Relaxed structures from a DFT study of Rh on Ga's site in GaAs (F-43m)

They can include metastable forms and reference structures, such as a clean host or a free molecule. Learned potentials proposed many of the starting structures, and made any amorphous part.

A periodic cell (As128Ga127Rh, net moment 2 μB), relaxed in r2SCAN:
256
Lattice="-11.3357 11.3357 11.3357 11.3357 -11.3357 11.3357 11.3357 11.3357 -11.3357" pbc="T T T"
As 9.916 12.656 -9.916
Ga 11.34 8.551 -8.514
Ga 8.466 11.331 -8.467
As 7.082 7.09 -7.083
As 12.751 7.107 -7.094
As 9.909 9.923 -7.071
As 7.059 12.758 -7.06
Ga 5.667 5.668 -5.668
Ga 11.334 5.682 -5.675
Ga 8.497 8.501 -5.658
Ga 5.65 11.333 -5.651
Ga 8.497 14.168 -5.661
As 7.087 4.253 -4.253
As 12.75 4.259 -4.257
As 4.246 7.077 -4.247
As 9.917 7.087 -4.246
As 7.077 9.917 -4.243
As 4.238 12.757 -4.239
As 9.915 12.752 -4.245
Ga 11.334 2.837 -2.839
Ga 2.83 5.654 -2.831
Ga 8.501 5.667 -2.832
Ga 14.167 5.669 -2.833
Ga 5.661 8.497 -2.829
Ga 11.335 8.504 -2.83
Ga 2.825 11.335 -2.826
Ga 8.495 11.337 -2.83
Ga 5.66 14.176 -2.829
Ga 2.826 17.026 -2.826
As 4.241 4.229 -1.416
As 15.581 4.249 -1.417
As 9.919 4.25 -1.417
As 1.413 7.07 -1.414
As 7.077 7.077 -1.415
As 12.752 7.086 -1.415
As 4.244 9.915 -1.414
As 9.914 9.918 -1.415
As 1.412 12.758 -1.413
As 7.077 12.755 -1.414
As 4.243 15.6 -1.415
As 1.41 18.457 -1.411
Rh -0.001 0 0.001
Ga 5.674 0 0
Ga 11.334 0 0
Ga 16.995 0 0
Ga 2.82 2.785 -0.006
Ga 8.504 2.832 0
Ga 14.165 2.832 0.001
Ga 19.849 2.784 0.007
Ga -0.001 5.643 0
Ga 5.659 5.654 0.001
Ga 11.334 5.668 0
Ga 17.01 5.654 0
Ga 2.828 8.492 0
Ga 8.495 8.499 0.001
Ga -0.001 11.336 0
Ga 5.66 11.336 0
Ga 2.828 14.179 0.001
Ga 8.495 14.173 0
Ga -0.001 17.029 0
As 7.089 -1.416 1.42
As 12.75 -1.417 1.421
As 18.406 -1.413 1.426
As 1.418 -1.32 1.419
As 4.263 1.413 1.426
As 9.919 1.418 1.421
As 15.579 1.416 1.42
As 1.41 4.215 1.412
As 7.088 4.249 1.418
As 18.428 4.228 1.417
As 12.75 4.25 1.418
As -1.415 7.07 1.415
As 4.243 7.072 1.416
As 9.917 7.086 1.416
As 15.592 7.077 1.416
As 1.412 9.914 1.414
As 7.077 9.916 1.415
As -1.415 12.758 1.414
As 4.244 12.757 1.414
As 9.914 12.753 1.416
As 1.413 15.601 1.415
As -1.413 18.457 1.411
Ga 5.673 -2.832 2.838
Ga 11.334 -2.837 2.84
Ga 16.993 -2.834 2.838
Ga 8.504 -0.001 2.84
Ga 14.164 0.001 2.84
Ga -0.008 2.785 2.822
Ga 5.676 2.835 2.838
Ga 11.335 2.837 2.84
Ga 16.996 2.832 2.838
Ga 2.826 5.645 2.827
Ga -2.833 5.654 2.832
Ga 8.502 5.669 2.834
Ga 14.168 5.667 2.833
Ga -0.002 8.492 2.83
Ga 5.66 8.496 2.83
Ga 11.334 8.504 2.831
Ga -2.827 11.335 2.827
Ga 2.825 11.337 2.827
Ga 8.495 11.335 2.83
Ga -0.001 14.179 2.83
Ga 5.661 14.175 2.83
Ga -2.828 17.026 2.827
Ga 2.83 17.018 2.832
Ga 2.868 0.006 2.869
As -1.418 4.229 4.243
As -4.249 7.077 4.248
As 1.414 7.072 4.244
As 7.081 7.083 4.247
As 12.752 7.087 4.247
As -1.415 9.915 4.245
As 4.238 9.915 4.24
As 9.915 9.92 4.246
As -4.241 12.757 4.24
As 1.413 12.757 4.245
As 7.077 12.754 4.244
As -1.417 15.6 4.244
As 4.246 15.594 4.248
As 7.088 -4.253 4.254
As 12.75 -4.259 4.258
As 4.274 -1.422 4.276
As 9.92 -1.42 4.258
As 15.578 -1.418 4.258
As 1.424 1.413 4.265
As 7.091 1.419 4.258
As 12.749 1.42 4.258
As 4.251 4.246 4.253
As 9.919 4.259 4.258
As 15.581 4.253 4.254
Ga 5.667 -5.668 5.669
Ga 2.837 -2.832 5.675
Ga 8.505 -2.84 5.675
Ga 14.164 -2.839 5.674
Ga -0.001 0 5.675
Ga 5.683 0.003 5.685
Ga 11.334 0 5.675
Ga 2.837 2.835 5.677
Ga 8.505 2.839 5.674
Ga 14.164 2.84 5.675
Ga -5.67 5.668 5.669
Ga -0.001 5.654 5.661
Ga 5.666 5.668 5.668
Ga 11.335 5.682 5.676
Ga -2.83 8.497 5.662
Ga 2.828 8.496 5.661
Ga 8.497 8.503 5.662
Ga -5.652 11.333 5.652
Ga -0.001 11.336 5.662
Ga 5.65 11.339 5.652
Ga -2.831 14.176 5.662
Ga 2.828 14.175 5.662
Ga 8.497 14.17 5.659
As 4.252 -4.253 7.089
As 9.919 -4.264 7.092
As 1.418 -1.416 7.091
As 7.095 -1.421 7.097
As 12.748 -1.421 7.091
As 4.257 1.419 7.093
As 9.92 1.421 7.091
As 1.416 4.249 7.09
As -4.255 4.253 7.089
As 7.087 4.259 7.089
As 12.75 4.264 7.092
As -7.084 7.09 7.084
As -1.417 7.077 7.079
As 4.246 7.083 7.083
As 9.917 7.107 7.094
As -4.244 9.917 7.078
As 1.413 9.916 7.079
As 7.059 9.914 7.061
As 9.909 12.748 7.072
As -7.062 12.758 7.061
As -1.416 12.755 7.079
As 4.242 12.754 7.078
As 7.082 15.582 7.084
Ga 8.508 -5.69 8.509
Ga 5.673 -2.84 8.507
Ga 11.335 -2.843 8.507
Ga 2.838 -0.001 8.506
Ga 8.508 0.001 8.51
Ga -0.002 2.832 8.505
Ga 5.672 2.839 8.507
Ga 11.334 2.844 8.507
Ga -2.834 5.667 8.503
Ga 2.832 5.669 8.504
Ga 8.503 5.682 8.504
Ga -5.66 8.501 8.498
Ga -0.001 8.499 8.497
Ga 5.66 8.503 8.498
Ga 11.328 8.551 8.515
Ga -8.468 11.331 8.467
Ga -2.831 11.337 8.497
Ga 2.829 11.335 8.497
Ga 8.466 11.341 8.468
Ga -5.663 14.168 8.498
Ga 5.658 14.17 8.498
As 9.923 -7.121 9.925
As 7.091 -4.264 9.921
As 4.256 -1.42 9.922
As 9.921 -1.422 9.923
As 1.419 1.418 9.921
As 7.09 1.421 9.922
As -1.418 4.25 9.921
As 4.256 4.259 9.921
As 9.92 4.266 9.922
As -4.248 7.087 9.919
As 1.414 7.086 9.919
As 7.092 7.107 9.919
As -7.072 9.923 9.91
As -1.416 9.918 9.915
As 4.244 9.92 9.917
As 9.916 10.015 9.918
As -9.918 12.656 9.918
As 7.07 12.748 9.91
As -4.246 12.752 9.917
As 1.414 12.753 9.915
Ga 2.838 -2.837 11.336
Ga 8.505 -2.843 11.337
Ga -0.001 0 11.336
Ga 5.673 0 11.336
Ga 2.838 2.837 11.336
Ga 8.505 2.844 11.335
Ga -5.677 5.682 11.335
Ga -0.001 5.668 11.336
Ga 5.674 5.682 11.337
Ga -2.832 8.504 11.336
Ga 2.83 8.504 11.336
Ga -8.515 8.551 11.342
Ga 8.513 8.552 11.33
As 1.42 -1.417 12.751
As 7.09 -1.421 12.75
As 4.256 1.42 12.751
As -4.258 4.259 12.751
As 1.416 4.25 12.751
As 7.091 4.264 12.752
As -7.095 7.107 12.753
As -1.416 7.085 12.753
As 4.245 7.087 12.753
Ga 5.672 -2.839 14.165
Ga 2.838 0.001 14.166
Ga -0.001 2.832 14.167
Ga 5.673 2.84 14.165
Ga -2.834 5.669 14.169
Ga 2.831 5.667 14.169
As 4.257 -1.418 15.579
As 1.418 1.416 15.581
As -1.418 4.249 15.583
As 4.252 4.253 15.583
Ga 2.837 -2.834 16.995
Ga -0.001 0 16.997
Ga 2.837 2.832 16.997
Ga -0.002 5.654 17.012
As 1.424 -1.413 18.407
As 1.416 4.228 18.43
Ga 0.005 2.784 19.85

A periodic cell (As128Ga127Rh, charge -1, net moment 3 μB), relaxed in r2SCAN:
256
Lattice="-11.3357 11.3357 11.3357 11.3357 -11.3357 11.3357 11.3357 11.3357 -11.3357" pbc="T T T"
Ga 11.36 8.515 -8.514
Ga 8.513 11.361 -8.514
As 7.087 7.089 -7.088
As 12.753 7.079 -7.079
As 9.92 9.921 -7.097
As 7.078 12.754 -7.079
Ga 5.671 5.672 -5.672
Ga 11.339 5.666 -5.665
Ga 8.509 8.51 -5.677
Ga 5.665 11.34 -5.665
As 7.086 4.253 -4.253
As 4.252 7.088 -4.253
As 9.919 7.087 -4.254
As 7.086 9.92 -4.254
As 12.753 4.247 -4.246
As 4.246 12.754 -4.247
Ga 5.665 2.838 -2.837
Ga 11.335 2.831 -2.831
Ga 17.012 2.826 -2.825
Ga 2.837 5.667 -2.837
Ga 8.503 5.671 -2.836
Ga 14.171 5.665 -2.831
Ga 5.67 8.504 -2.836
Ga 11.337 8.503 -2.837
Ga 2.83 11.336 -2.831
Ga 8.502 11.338 -2.837
Ga 5.664 14.173 -2.831
Ga 2.824 17.014 -2.825
As 1.394 1.395 -1.395
As 7.079 1.417 -1.416
As 12.754 1.415 -1.415
As 18.432 1.415 -1.414
As 15.589 4.249 -1.415
As 4.255 4.256 -1.418
As 9.917 4.251 -1.417
As 1.416 7.08 -1.416
As 7.087 7.089 -1.418
As 12.752 7.085 -1.417
As 4.25 9.918 -1.417
As 9.919 9.92 -1.419
As 1.414 12.755 -1.415
As 7.084 12.753 -1.417
As 4.248 15.59 -1.415
As 1.414 18.433 -1.414
Rh -0.001 0 0.001
Ga 5.653 0 0.001
Ga 11.334 0 0
Ga 17.016 0 0.001
Ga 2.82 2.821 -0.025
Ga 8.496 2.833 -0.002
Ga 14.172 2.833 0.003
Ga -0.001 5.654 0.001
Ga 5.669 5.67 -0.004
Ga 11.334 5.668 0
Ga 2.832 8.498 -0.002
Ga 8.503 8.504 0
Ga -0.001 11.336 0
Ga 5.667 11.336 0.001
Ga 2.832 14.174 0.003
Ga -0.001 17.017 0
As 1.394 -1.395 1.396
As 7.079 -1.417 1.417
As 12.754 -1.416 1.416
As 18.432 -1.415 1.415
As -1.397 1.395 1.396
As 4.237 1.415 1.415
As 9.915 1.415 1.416
As 15.59 1.417 1.417
As 1.414 4.238 1.415
As 7.08 4.249 1.416
As 12.752 4.251 1.418
As -1.418 7.08 1.417
As 4.248 7.081 1.416
As 9.917 7.085 1.418
As 1.414 9.916 1.416
As 7.084 9.918 1.418
As -1.417 12.755 1.416
As 4.249 12.753 1.418
As 1.416 15.592 1.417
As -1.416 18.433 1.415
Ga 5.665 -2.838 2.838
Ga 11.335 -2.832 2.832
Ga 17.012 -2.826 2.826
Ga 2.82 -0.026 2.822
Ga 8.497 -0.002 2.833
Ga 14.173 0.002 2.833
Ga -0.027 2.821 2.822
Ga 5.657 2.826 2.826
Ga 11.334 2.831 2.832
Ga 17.004 2.838 2.838
Ga -2.839 5.667 2.838
Ga 2.824 5.658 2.826
Ga 8.498 5.665 2.832
Ga 14.166 5.671 2.837
Ga -0.004 8.498 2.833
Ga 5.664 8.499 2.832
Ga 11.332 8.503 2.839
Ga -2.833 11.336 2.832
Ga 2.83 11.335 2.832
Ga 8.501 11.333 2.839
Ga 0.001 14.174 2.833
Ga 5.67 14.167 2.837
Ga -2.827 17.013 2.826
Ga 2.837 17.005 2.838
As 12.753 -4.247 4.248
As 15.589 -1.416 4.249
As 1.414 1.415 4.238
As 7.08 1.416 4.249
As 4.246 4.247 4.248
As 9.916 4.247 4.247
As 1.414 7.081 4.249
As 7.081 7.082 4.248
As 4.246 9.918 4.247
As -4.248 12.754 4.248
As -1.417 15.59 4.249
As 7.086 -4.254 4.254
As 4.255 -1.419 4.257
As 9.917 -1.417 4.251
As 12.752 1.417 4.251
As -1.42 4.256 4.257
As 15.582 4.253 4.254
As -4.255 7.088 4.254
As 12.75 7.087 4.255
As -1.418 9.918 4.251
As 9.918 9.919 4.256
As 1.416 12.753 4.251
As 7.085 12.751 4.255
As 4.252 15.584 4.254
Ga 5.671 -5.672 5.673
Ga 11.339 -5.666 5.666
Ga 2.837 -2.838 5.667
Ga 8.503 -2.837 5.671
Ga 14.171 -2.832 5.665
Ga -0.001 0 5.655
Ga 5.669 -0.005 5.67
Ga 11.334 0 5.668
Ga -2.839 2.838 5.667
Ga 2.824 2.826 5.658
Ga 8.498 2.831 5.665
Ga 14.166 2.837 5.671
Ga -5.674 5.672 5.673
Ga -0.006 5.67 5.671
Ga 5.662 5.663 5.664
Ga 11.33 5.666 5.666
Ga -2.838 8.504 5.671
Ga 2.83 8.499 5.665
Ga 8.497 8.498 5.67
Ga -5.667 11.34 5.666
Ga -0.001 11.336 5.668
Ga 5.664 11.331 5.666
Ga -2.833 14.173 5.665
Ga 2.836 14.167 5.671
As 7.087 -7.089 7.089
As 12.753 -7.079 7.08
As 4.252 -4.254 7.088
As 9.919 -4.254 7.087
As 1.416 -1.417 7.08
As 7.087 -1.418 7.089
As 12.752 -1.418 7.085
As -1.418 1.417 7.08
As 4.248 1.416 7.082
As 9.917 1.417 7.085
As 1.415 4.249 7.082
As 7.081 4.248 7.083
As -4.255 4.253 7.088
As 12.75 4.254 7.087
As -7.09 7.089 7.089
As -1.419 7.089 7.089
As 4.247 7.082 7.083
As 9.916 7.079 7.08
As -4.255 9.92 7.087
As 1.416 9.918 7.085
As 7.078 9.917 7.08
As -7.081 12.754 7.08
As -1.419 12.753 7.085
As 4.253 12.751 7.087
Ga 11.36 -8.515 8.515
Ga 8.509 -5.678 8.511
Ga 5.67 -2.837 8.505
Ga 11.337 -2.838 8.503
Ga 2.832 -0.002 8.498
Ga 8.503 -0.001 8.505
Ga -0.004 2.833 8.498
Ga 5.664 2.831 8.499
Ga 11.332 2.838 8.503
Ga -2.838 5.671 8.505
Ga 2.83 5.665 8.499
Ga 8.497 5.669 8.498
Ga -5.679 8.51 8.511
Ga -0.002 8.504 8.505
Ga 5.668 8.498 8.498
Ga 11.309 8.514 8.515
Ga -2.839 11.338 8.503
Ga 2.837 11.333 8.503
Ga 8.513 11.31 8.515
Ga -8.516 11.361 8.515
As 9.92 -7.098 9.921
As 7.085 -4.254 9.92
As 4.25 -1.417 9.919
As 9.919 -1.419 9.921
As 1.414 1.415 9.917
As 7.084 1.417 9.919
As 4.246 4.247 9.918
As -1.418 4.251 9.919
As 9.918 4.256 9.919
As -4.255 7.087 9.92
As 1.416 7.085 9.919
As 7.078 7.079 9.918
As -7.099 9.921 9.921
As -1.42 9.92 9.921
As 4.255 9.919 9.919
As 9.939 9.94 9.941
Ga 5.664 -5.666 11.341
Ga 2.83 -2.832 11.337
Ga 8.501 -2.838 11.339
Ga -0.001 0 11.336
Ga 5.667 0 11.336
Ga -2.833 2.831 11.337
Ga 2.83 2.831 11.335
Ga 8.502 2.838 11.334
Ga -5.667 5.666 11.341
Ga -0.001 5.668 11.336
Ga 5.664 5.666 11.332
Ga -2.839 8.503 11.339
Ga 2.837 8.503 11.334
Ga 8.513 8.514 11.311
Ga 8.513 -8.515 11.362
Ga -8.516 8.515 11.362
As 7.078 -7.079 12.755
As 4.246 -4.247 12.754
As 1.414 -1.416 12.755
As 7.084 -1.418 12.753
As -1.417 1.415 12.755
As 4.249 1.417 12.754
As -4.248 4.247 12.754
As 1.416 4.251 12.754
As 7.085 4.254 12.752
As -7.08 7.079 12.755
As -1.419 7.085 12.753
As 4.253 7.087 12.752
Ga 5.664 -2.831 14.173
Ga 2.832 0.002 14.174
Ga 0.001 2.833 14.174
Ga 5.67 2.837 14.168
Ga -2.833 5.665 14.173
Ga 2.836 5.671 14.168
As 4.248 -1.416 15.59
As 1.416 1.417 15.592
As -1.417 4.249 15.59
As 4.252 4.253 15.584
Ga 2.824 -2.826 17.014
Ga -0.001 0 17.018
Ga -2.827 2.826 17.014
Ga 2.837 2.838 17.005
As 1.414 -1.415 18.434
As -1.416 1.415 18.434
